DFT results

barium tin titanium oxide (Ba₂SnTiO₆) [Fm3̄m, #225], Hf-for-Sn substitution (Hf_Sn), sublattice concentration 1/4 by WC (remark: doubtful: it includes the strain energy of another functional's geometry) => substitutional energy -5.5 eV
magnesium zirconium nitride (Mg₄ZrN₄) [P4̄3m, #215], Cu-for-Mg substitution (Cu_Mg) (site 2 of 2), sublattice concentration 1/16 by GGA-PBE => substitutional energy 1.8 eV
aluminum boride (AlB₂) [P6/mmm, #191], Fe-for-Al substitution (Fe_Al), sublattice concentration 1/8 by GGA-PBE (remark: doubtful: it includes the strain energy of another functional's geometry) => substitutional energy -0.1 eV
cubic BaSi₂, Zn-for-Si substitution (Zn_Si), sublattice concentration 1/16 by MACE-MPA-0 (machine-learned potential) => substitutional energy -0.1 eV
GeS₄Si [I4̄, #82], As-for-S substitution (As_S), sublattice concentration 1/20 by LDA (remark: doubtful: it includes the strain energy of another functional's geometry) => substitutional energy 2.0 eV
Bi2Sb2Se3Te3 [Cm], Sn substituting for Bi (next to 6 Se), 1 in 6 by PBEsol+D3 (remark: doubtful: it includes the strain energy of another functional's geometry) => substitutional energy 0.1 eV
Fe₂CoMn₂ intermetallic [I4mm, #107], Pt-for-Mn substitution (Pt_Mn) (8-fold site), sublattice concentration 1/10 by GGA-PBEsol => substitutional energy -0.1 eV
ZnWO4 [P2/c], Cl substituting for O (2-fold site), 1 in 16 by r²SCAN+rVV10 (remark: doubtful: it includes the strain energy of another functional's geometry) => substitutional energy 3.4 eV
indium telluride (InTe) [P6₃/mmc, #194], Cd-for-In substitution (Cd_In), (0001)-oriented, in-plane biaxial strain of -1.2%, 1 of 16 sites doped by PET-OMat-S+D3(BJ) (machine-learned potential) => substitutional energy 0.4 eV
AlGaPSb [R3m, #160], Ge-for-P substitution (Ge_P), sublattice concentration 1/7 by LDA (remark: doubtful: it includes the strain energy of another functional's geometry) => substitutional energy 0.8 eV
pyrargyrite Ag₃S₃Sb, Sn-for-Sb substitution (Sn_Sb), sublattice concentration 1/6 by r²SCAN+D3(BJ)-ATM (remark: doubtful: it includes the strain energy of another functional's geometry) => substitutional energy 0.1 eV
Ge₂Si₃ [Cm, #8], Mg-for-Si substitution (Mg_Si) (next to 1 Ge and 3 Si), sublattice concentration 1/18 by PET-MAD-S 1.6 (machine-learned potential) => substitutional energy 1.8 eV
MgNi₂Ga intermetallic [Fm3̄m, #225], Mn-for-Mg substitution (Mn_Mg), sublattice concentration 1/8 by GGA-PBEsol => substitutional energy 0.2 eV
hexagonal CW, P-for-C substitution (P_C), sublattice concentration 1/18 by PET-OMat-S (machine-learned potential) => substitutional energy 1.5 eV
Pb₆SeTe₅ [P1̄, #2], As-for-Te substitution (As_Te) (site 2 of 3), sublattice concentration 1/10 by PET-OMat-S (machine-learned potential) => substitutional energy 1.0 eV
TaSe2 [P63/mmc], Bi substituting for Ta, 1 in 8 by r²SCAN (remark: doubtful: it includes the strain energy of another functional's geometry) => substitutional energy 3.7 eV
TaWS3Se [P3m1], Sb substituting for Ta, 1 in 4 by rVV10 (remark: doubtful: it includes the strain energy of another functional's geometry) => substitutional energy 4.3 eV
Ge₂Sc₂Te₅ [P3̄m1, #164], Sb-for-Te substitution (Sb_Te) (next to 6 Ge), sublattice concentration 1/20 by SevenNet-l3i5 (machine-learned potential) (remark: doubtful: it includes the strain energy of another functional's geometry) => substitutional energy 0.7 eV
gallium indium nitride (GaInN₂) [P3m1, #156], Zn-for-In substitution (Zn_In), sublattice concentration 1/9 by MACE-MPA-0 (machine-learned potential) => substitutional energy -0.1 eV
hafnium sulfide (Hf₂S) [P6₃/mmc, #194], N-for-S substitution (N_S), sublattice concentration 1/8 by GGA-PBE => substitutional energy 0.8 eV
GeSi₃ [Pmma, #51], P-for-Si substitution (P_Si) (site 3 of 3), sublattice concentration 1/24 by PET-OMat-S (machine-learned potential) => substitutional energy 0.1 eV
TaNbGa₆ intermetallic [P4/mmm, #123], Zn-for-Ga substitution (Zn_Ga) (next to 8 Ga and 4 Ta), sublattice concentration 1/24 by r²SCAN => substitutional energy -0.1 eV
zirconium telluride (ZrTe₂) [P3̄m1, #164], Br-for-Te substitution (Br_Te), (0001)-oriented, in-plane biaxial strain of -0.75%, 1 of 18 sites doped by PBE+D3(BJ) => substitutional energy -0.9 eV
zinc-blende GaAs [F-43m], Cd substituting for Ga, 1 in 16 by PET-OMat-S (machine-learned potential) => substitutional energy 0.8 eV
zirconium copper silicide (ZrCuSi₂) [P4/nmm, #129], In-for-Si substitution (In_Si) (8-fold site), sublattice concentration 1/16 by GGA-PBE (remark: doubtful: it includes the strain energy of another functional's geometry) => substitutional energy 1.2 eV
indium aluminum phosphide (In₅AlP₆) [Pm, #6], As-for-P substitution (As_P) (site 3 of 6), sublattice concentration 1/12 by PBE+D3(BJ) (remark: doubtful: it includes the strain energy of another functional's geometry) => substitutional energy 0.1 eV
yttrium iridium silicide (YIr₂Si₂) [I4/mmm, #139], Ge-for-Si substitution (Ge_Si), sublattice concentration 1/10 by LDA => substitutional energy 0.8 eV
HfS₂Te₂W [P6̄m2, #187], As-for-Te substitution (As_Te), sublattice concentration 1/8 by PBE+D3(BJ) => substitutional energy 0.7 eV
Li₃Bi intermetallic [P6₃/mmc, #194], Se-for-Bi substitution (Se_Bi), sublattice concentration 1/6 by SevenNet-l3i5+D3(BJ) (machine-learned potential) => substitutional energy -1.4 eV
Cu₂GeO₄ [Fddd, #70], In-for-Ge substitution (In_Ge), sublattice concentration 1/4 by PBE+D3 (remark: doubtful: it includes the strain energy of another functional's geometry) => substitutional energy 0.6 eV
C₃NTi₄ [R3̄m, #166], S-for-N substitution (S_N), sublattice concentration 1/4 by LDA (remark: doubtful: it includes the strain energy of another functional's geometry) => substitutional energy 2.5 eV
hexagonal CdTe, Br-for-Te substitution (Br_Te), sublattice concentration 1/18 by PET-MAD-S 1.6 (machine-learned potential) => substitutional energy -0.3 eV